intermetallic MnCo3 (P-6m2, no. 187) by DFT-LDA (remark: doubtful: it includes the strain energy of another functional's geometry) → formation energy 0.0 eV per atom
Zn4CdSe3Te2 (Cm, no. 8) by MACE-MPA-0 (machine-learned potential) → formation energy -0.6 eV per atom
intermetallic W3Ru3AgAl (Pmm2, no. 25) by r2SCAN meta-GGA → formation energy 0.3 eV per atom
ZrSn (Cmcm) by r2SCAN meta-GGA → formation energy -0.5 eV per atom
In4C2SSe (I-4, no. 82) by r2SCAN meta-GGA → formation energy 0.0 eV per atom
intermetallic CrCu3 (Pm-3m, no. 221) by DFT (PBEsol) (remark: not the ground state) → formation energy 0.3 eV per atom
intermetallic YPdGa (P-62m, no. 189) by TM (remark: doubtful: it includes the strain energy of another functional's geometry) → formation energy -0.9 eV per atom
RbKP6 (I422) by MACE-MPA-0 (machine-learned potential) → formation energy 0.2 eV per atom
MnLaNP (P4/nmm, no. 129), magnetic ordering: ferromagnetic by RPA@PBEsol (remark: doubtful: it includes the strain energy of another functional's geometry) → formation energy -1.1 eV per atom
Ge4SSe2Te (R3m, no. 160) by DFT (PBEsol) (remark: doubtful: it relaxed to a cell whose proportions differ from the given one's by over 8%) → formation energy -0.2 eV per atom
Ge5Si3C6 (Cm, no. 8) by SCAN+rVV10 (remark: doubtful: it includes the strain energy of another functional's geometry) → formation energy 0.5 eV per atom
Co2Si3Ge (Pn-3m, no. 224) by MACE-MPA-0 (machine-learned potential) → formation energy -0.4 eV per atom